Computed values

- ScNbO4 [C2/c, No. 15]: r2SCAN relative total energy (P-4m2 phase taken as zero) -112.4 meV/atom